Calculated properties

tetragonal NbMoCu (space group P4/nmm, tetragonal); HSE; ΔE_f: 0.08 eV per atom